Computed values

3-atom Mg cluster supported on α-cristobalite SiO2(101) with a single-silanol density of 4.9 nm⁻², lowest heaped or upright form by r²SCAN+rVV10 (remark: may include a change of the surface itself) => shortest Mg-Mg internuclear distance in the cluster 3.07 Å, shortest bond length to surface O 2.20 Å, sum of the Bader charges of the cluster atoms 0.40 e, cluster net spin magnetic moment from Hirshfeld analysis 0.0 Bohr magnetons, cluster–support adhesion energy, E_adh (gas-phase cluster fixed in the adsorbed geometry as reference, positive for binding) 0.66 eV
cluster of 6 Mg atoms on Mo(110), lowest flat-lying form by r²SCAN+rVV10 => shortest Mg-Mg internuclear distance in the cluster 3.06 Å, shortest bond length to surface Mo 2.77 Å, sum of the Bader charges of the cluster atoms 6.51 e, cluster net spin magnetic moment from Hirshfeld analysis 0.0 Bohr magnetons, cluster–support adhesion energy, E_adh (gas-phase cluster fixed in the adsorbed geometry as reference, positive for binding) 12.76 eV